Simulation summary

Q: What does HSE06 with spin-orbit coupling give for wurtz-stannite copper zinc silicon sulfide?
A: The ΔEg (smallest vertical gap minus band gap, HSE06 with SOC) is 0.00 eV and the spin–orbit lowering of the HSE06 gap Eg is 0.00 eV.

Task: estimate the HSE06 with spin-orbit coupling result for BiScS3 (R3c).
Answer: ΔEg (smallest vertical gap minus band gap, HSE06 with SOC) 0.03 eV and spin–orbit lowering of the HSE06 gap Eg 0.81 eV

Q: What does HSE06 with spin-orbit coupling give for BiSbTe3 (R3m)?
A: The ΔEg (smallest vertical gap minus band gap, HSE06 with SOC) is 0.07 eV and the spin–orbit lowering of the HSE06 gap Eg is 0.58 eV.

Task: estimate the HSE06 with spin-orbit coupling result for BiInS2 (R-3m).
Answer: ΔEg (smallest vertical gap minus band gap, HSE06 with SOC) 0.00 eV and spin–orbit lowering of the HSE06 gap Eg -0.07 eV

Q: What does HSE06 with spin-orbit coupling give for Rb2Bi(IO3)5 (Aem2)?
A: The ΔEg (smallest vertical gap minus band gap, HSE06 with SOC) is 0.02 eV and the spin–orbit lowering of the HSE06 gap Eg is 0.37 eV.

Q: What does HSE06 with spin-orbit coupling give for Sr3Al2As4 (C2/c)?
A: The ΔEg (smallest vertical gap minus band gap, HSE06 with SOC) is 0.00 eV and the spin–orbit lowering of the HSE06 gap Eg is 0.03 eV.

Task: estimate the HSE06 with spin-orbit coupling result for Ag3NbSe4 (P-43m).
Answer: ΔEg (smallest vertical gap minus band gap, HSE06 with SOC) 0.41 eV and spin–orbit lowering of the HSE06 gap Eg 0.04 eV

Task: estimate the HSE06 with spin-orbit coupling result for Sr3(AsO4)2 (R-3m).
Answer: ΔEg (smallest vertical gap minus band gap, HSE06 with SOC) 0.07 eV and spin–orbit lowering of the HSE06 gap Eg 0.01 eV

Task: estimate the HSE06 with spin-orbit coupling result for Sb3AsS6 (Pmc21).
Answer: ΔEg (smallest vertical gap minus band gap, HSE06 with SOC) 0.03 eV and spin–orbit lowering of the HSE06 gap Eg 0.02 eV

Q: What does HSE06 with spin-orbit coupling give for Cu2BeSiTe4 (I-4)?
A: The ΔEg (smallest vertical gap minus band gap, HSE06 with SOC) is 0.33 eV and the spin–orbit lowering of the HSE06 gap Eg is 0.20 eV.

Task: estimate the HSE06 with spin-orbit coupling result for Cu2ZnSnS4 (I-42m).
Answer: ΔEg (smallest vertical gap minus band gap, HSE06 with SOC) 0.00 eV and spin–orbit lowering of the HSE06 gap Eg 0.01 eV

Q: What does HSE06 with spin-orbit coupling give for chalcopyrite zinc silicon phosphide?
A: The ΔEg (smallest vertical gap minus band gap, HSE06 with SOC) is 0.00 eV and the spin–orbit lowering of the HSE06 gap Eg is 0.01 eV.

Task: estimate the HSE06 with spin-orbit coupling result for As4Te5Se (Cm).
Answer: ΔEg (smallest vertical gap minus band gap, HSE06 with SOC) 0.00 eV and spin–orbit lowering of the HSE06 gap Eg 0.14 eV

Task: estimate the HSE06 with spin-orbit coupling result for ScB3O6 (C2).
Answer: ΔEg (smallest vertical gap minus band gap, HSE06 with SOC) 0.30 eV and spin–orbit lowering of the HSE06 gap Eg 0.00 eV

Q: What does HSE06 with spin-orbit coupling give for orthorhombic inverse perovskite Ca3GeO (Pnma)?
A: The ΔEg (smallest vertical gap minus band gap, HSE06 with SOC) is 0.00 eV and the spin–orbit lowering of the HSE06 gap Eg is 0.05 eV.

Q: What does HSE06 with spin-orbit coupling give for stannite-type Cu2CdGeTe4?
A: The ΔEg (smallest vertical gap minus band gap, HSE06 with SOC) is 0.04 eV and the spin–orbit lowering of the HSE06 gap Eg is 0.23 eV.

Q: What does HSE06 with spin-orbit coupling give for ilmenite-type zinc metatitanate?
A: The ΔEg (smallest vertical gap minus band gap, HSE06 with SOC) is 0.02 eV and the spin–orbit lowering of the HSE06 gap Eg is 0.00 eV.

Task: estimate the HSE06 with spin-orbit coupling result for Sb2SiTe4 (R-3m).
Answer: ΔEg (smallest vertical gap minus band gap, HSE06 with SOC) 0.00 eV and spin–orbit lowering of the HSE06 gap Eg 0.30 eV

Q: What does HSE06 with spin-orbit coupling give for stannite Cu2ZnSiTe4?
A: The ΔEg (smallest vertical gap minus band gap, HSE06 with SOC) is 0.11 eV and the spin–orbit lowering of the HSE06 gap Eg is 0.23 eV.

Q: What does HSE06 with spin-orbit coupling give for ZnIn2SnP4 (I-42m)?
A: The ΔEg (smallest vertical gap minus band gap, HSE06 with SOC) is 0.00 eV and the spin–orbit lowering of the HSE06 gap Eg is 0.03 eV.